optB88-vdW//rev-vdW-DF2 run on Pt2Si (diplatinum silicide) [#139], (211) surface plane, outer planes as cut: Pt/Si/Pt/Pt at depths of 0.0/0.4/0.8/1.7 Å, axes: 4.0 × 4.0 × 6.0 Å (remark: not checked against measurements) finished: surface energy = 1.86 J/m2
PBEsol on r²SCAN+rVV10 geometries run on free-standing (100)-oriented film of polar orthorhombic HfO2 (Pmn21, 12 cation layers thick), indices based on a 3.4 × 5.1 × 3.8 Å unit cell, bare surfaces (remark: not checked against measurements) finished: surface energy (mean of both faces) = 1.84 J/m2, energy relative to the bulk monoclinic (P21/c) phase = 487.6 meV per cation, energy of the crystal that it was cut from relative to the bulk monoclinic (P21/c) phase = 115.1 meV per cation, magnitude of the difference between its faces' vacuum levels = 0.01 eV
optB88-vdW//rev-vdW-DF2 run on Mo5Si3 [I4/mcm], (101) surface, outer planes as cut: Si/Mo/Mo/Si at depths of 0.0/0.4/1.1/1.5 Å, axes: 9.7 × 9.7 × 4.9 Å (remark: not checked against measurements) finished: surface energy (at mid-range chemical potentials) = 2.41 J/m2
PBEsol on r²SCAN+rVV10 geometries run on a free-standing (110) film of 8 cation layers cut from polar orthorhombic (Pca21) Hf0.5Zr0.5O2, polar axis c, Hf and Zr in alternate planes, at +3% biaxial strain, bare (remark: not checked against measurements) finished: surface energy (mean of both faces, relative to the equally strained crystal) = 1.45 J/m2, energy relative to the bulk monoclinic (P21/c) phase without strain = 577.7 meV per cation, energy of the equally strained crystal that it was cut from relative to the bulk monoclinic (P21/c) phase without strain = 135.8 meV per cation, magnitude of the difference between its faces' vacuum levels = 0.00 eV
r²SCAN on r²SCAN+rVV10 geometries run on a free-standing (001) film of 6 cation layers cut from θ (C2/m) Al2O3, indexed on a 11.8 × 2.9 × 5.6 Å cell, 2×1 cell, with 5 H2O taken up on each face per 34 Å² cell (remark: the same calculation in r2SCAN+rVV10 missed its lab check) finished: surface energy (mean of both faces, relative to the crystal and free H2O at 0 K) = -1.13 J/m2, energy change from the bare film (per H2O taken up, negative if favorable) = -1.550 eV
optB88-vdW//rev-vdW-DF2 run on Ir (iridium) [#225], (111) surface plane (remark: not checked against measurements) finished: surface energy = 2.44 J/m2
rev-vdW-DF2 run on HfSi (hafnium monosilicide) [#62], (011) surface plane, outer planes as cut: Hf2/Hf2/Si2/Si2 at depths of 0.0/0.8/1.6/2.2 Å, axes: 6.9 × 3.8 × 5.2 Å (remark: not checked against measurements) finished: surface energy (at mid-range chemical potentials) = 2.96 J/m2, surface energy (Si-poor limit) = 2.68 J/m2, surface energy (Si-rich limit) = 3.25 J/m2
LDA on r²SCAN+rVV10 geometries run on freestanding (10-10)-oriented film of wurtzite ZnO (P63mc, 3 cation layers thick), without adsorbed species (remark: not checked against measurements) finished: surface energy (mean of both faces) = 1.12 J/m2, energy relative to the bulk wurtzite (P63mc) phase = 390.7 meV per cation, magnitude of the difference between its faces' vacuum levels = 0.01 eV